Calculated properties

Within r²SCAN+rVV10, a lone Ag ad-atom on Ru(0001) (remark: the program warned about an electronic state) is found to have a distance to the nearest Ru atom (at the easiest hop's saddle) of 2.66 Å, a height above the clean surface's outermost atom (at the easiest hop's saddle) of 2.25 Å, a Bader charge (at the easiest hop's saddle) of 0.05 e and a magnitude of its Hirshfeld spin moment (at the easiest hop's saddle) of 0.00 μB.